1. YRu2Cd3 [P6/mmm], at a pressure of 20 GPa: DFT-r2SCAN a 5.202 Å, lattice parameter c 4.475 Å, density 9.947 g/cm^3, average nearest-neighbor distance ⟨dNN⟩ 2.699 Å, smallest first-neighbour distance of yttrium 3.004 Å, longest Y bond length in the first coordination shell 3.004 Å
2. SiH2F2 [C2/c]: r2SCAN+D3(BJ) (remark: doubtful) a 8.519 Å
3. Ge3Si3N8 [R3], -1.5% biaxial strain parallel to (0001): DFT-PBEsol a 9.237 Å, lattice parameter c 5.802 Å, density 4.813 g/cm^3, average nearest-neighbor distance ⟨dNN⟩ 1.753 Å, smallest first-neighbour distance of nitrogen 1.726 Å, longest N bond length in the first coordination shell 1.849 Å
4. Sc4Se3Te3 [R-3m]: HSE06+D3 a 3.984 Å, lattice parameter c 59.52 Å, density 4.869 g/cm^3, average nearest-neighbor distance ⟨dNN⟩ 2.758 Å, smallest first-neighbour distance of scandium 2.614 Å, longest Sc bond length in the first coordination shell 2.867 Å
5. C16H10ZnN4O2 [P-1], uniaxial strain ε = -2.4% along [100]: HSE06+D3 a 3.771 Å, unit-cell parameter b 8.516 Å, lattice parameter c 10.47 Å, density 1.800 g/cm^3, average nearest-neighbor distance ⟨dNN⟩ 1.195 Å, smallest first-neighbour distance of hydrogen 1.081 Å
6. Se [Cmme], at a pressure of 1.5 GPa: r2SCAN+D3(BJ) a 4.131 Å, unit-cell parameter b 9.996 Å, lattice parameter c 5.272 Å, density 4.819 g/cm^3, average nearest-neighbor distance ⟨dNN⟩ 2.154 Å, smallest first-neighbour distance of selenium 2.154 Å [lab value: Se (hexagonal chains, P3121) at ambient pressure: density 4.81 g/cm³ (298 K)]
7. NbW3Mo [Fmm2], +1% uniaxial strain along [010]: DFT-r2SCAN a 3.177 Å, unit-cell parameter b 4.553 Å, lattice parameter c 22.54 Å, density 15.08 g/cm^3, average nearest-neighbor distance ⟨dNN⟩ 2.731 Å, smallest first-neighbour distance of molybdenum 2.716 Å
8. Fe3Al [I4/mmm], spin-unpolarized: DFT-PBEsol a 3.991 Å, lattice parameter c 10.76 Å, density 7.537 g/cm^3, average nearest-neighbor distance ⟨dNN⟩ 2.367 Å [lab value: Fe3Al (DO3, Fm-3m): density 6.72 g/cm³ (listed for Cr-containing Fe3Al (about 5% Cr, minor Mo, Nb, Zr, B))]
9. CdHg3Te4 [Pmn21], -0.75% biaxial strain in the (001) plane: DFT-r2SCAN a 9.217 Å, unit-cell parameter b 7.973 Å, lattice parameter c 7.667 Å, density 7.218 g/cm^3, average nearest-neighbor distance ⟨dNN⟩ 2.835 Å, smallest first-neighbour distance of tellurium 2.831 Å
10. K2N2Cl [C2/m], uniaxial strain ε = +0.75% along [100]: DFT-r2SCAN a 7.545 Å, unit-cell parameter b 4.214 Å, lattice parameter c 7.996 Å, density 2.004 g/cm^3, average nearest-neighbor distance ⟨dNN⟩ 2.188 Å, smallest first-neighbour distance of potassium 2.749 Å
11. N [P-1], at 1 GPa: rev-vdW-DF2 a 3.763 Å, unit-cell parameter b 3.767 Å, lattice parameter c 4.987 Å, density 1.316 g/cm^3, average nearest-neighbor distance ⟨dNN⟩ 1.108 Å, smallest first-neighbour distance of nitrogen 1.108 Å [lab value: N2 (solid) at ambient pressure: density 1.026 g/cm³ (solid nitrogen, cryogenic)]
12. MgGeF6 [P-31c]: DFT-r2SCAN a 4.816 Å, lattice parameter c 8.959 Å, density 3.893 g/cm^3, average nearest-neighbor distance ⟨dNN⟩ 1.829 Å
13. TiMo3 [Fm-3m]: DFT-r2SCAN a 6.297 Å, density 8.932 g/cm^3, average nearest-neighbor distance ⟨dNN⟩ 2.727 Å, smallest first-neighbour distance of titanium 2.727 Å, longest Ti bond length in the first coordination shell 2.727 Å
14. CaCr2S4 [P2/m], spin-parallel state: DFT-PBEsol a 5.986 Å, unit-cell parameter b 3.564 Å, lattice parameter c 6.569 Å, density 3.387 g/cm^3, average nearest-neighbor distance ⟨dNN⟩ 2.427 Å
15. CaIrCoSi2 [F222], atomic ordering with I-4m2 symmetry: DFT-r2SCAN a 5.633 Å, unit-cell parameter b 5.634 Å, lattice parameter c 9.987 Å, density 7.280 g/cm^3, average nearest-neighbor distance ⟨dNN⟩ 2.486 Å
16. HfTi3N2 [P4mm], uniaxial strain ε = +2.25% along [001]: DFT-r2SCAN a 3.108 Å, lattice parameter c 8.180 Å, density 7.358 g/cm^3, average nearest-neighbor distance ⟨dNN⟩ 2.121 Å, smallest first-neighbour distance of titanium 2.037 Å, longest Ti bond length in the first coordination shell 2.200 Å